{"compound": "AlLaNbO8Ta", "space_group": "P2", "method": "SCAN", "remark": "doubtful: it includes the strain energy of another functional's geometry", "formation energy referenced to the P2 phases of LaAlTa2O8 and LaAlNb2O8 [meV/atom]": -1.739}